Simulation summary

With r2SCAN+rVV10, we obtain for Tl₂CrCl₄ (Cmce, no. 64) a volume of 27.2 Å³/atom.